r2SCAN+SOC predicts that Ru2Pt3 (R-3m) has a near-Fermi-level density of states (DOS, window half-width ≈ 0.2 eV) of 0.999 states/eV per atom. LDA (VWN) predicts that ordered LaP0.5Sb0.5 (P4/mmm, #123) has a near-Fermi-level density of states (DOS, window half-width ≈ 0.2 eV) of 0.116 states/eV per atom.